Simulation summary

tetragonal Al<sub>2</sub>GeS [I-42d], (110)-plane biaxial strain: -1.5%, cell clamped out of plane
functional: SevenNet-l3i5 (machine-learned potential)
energy relative to the unstrained cell: 4.677 meV/atom
mean in-plane stress, positive in tension: -2.224 GPa

CaRhNiGa2 [I-4m2]
functional: r2SCAN
resistivity from phonons at 300 K (in the basal plane): 21.53 μΩ cm
resistivity from phonons at 300 K (along c): 12.28 μΩ cm
electron-phonon coupling constant λ: 0.312
electrons' mean free path at 300 K: 8.799 nm